Computed values

bare Co(0001) slab, surface Co atom (bonded to 9 Co, and to C of the adsorbate; level with the adsorbate-free surface's top heavy atom; one of 3 alike) beside the adsorbed product of the step SiMe3* → SiMe2* + Me* (earlier: SiMe3(NMe2) dissociates at its bond to NMe2), adsorbed at a surface density of 1.19 × 10¹⁴ per cm² by RPBE ΔSCF on r²SCAN+rVV10 geometries (remark: its lab check passed, but had no case like this; the product may have lower forms; about the mean of a spin-split line) => Co 2p3/2 chemical shift referenced to the substrate's own Co 2p3/2 line -0.14 eV
bare CoSi2(111) slab whose topmost trilayer is Si–Co–Si, surface Co atom (bonded to 7 Si, and to Cl of the adsorbate; 0.5 Å below the adsorbate-free surface's top heavy atom) beside reacted WCl5 (split into Cl2W (on Co and Si), 2 × Cl (on Si) and Cl (on Co and Si)), adsorbed at a surface density of 0.91 × 10¹⁴ per cm² by RPBE ΔSCF on r²SCAN+rVV10 geometries (remark: its lab check passed, but had no case like this; other products may be lower) => Co 2p3/2 chemical shift referenced to the substrate's own Co 2p3/2 line -0.21 eV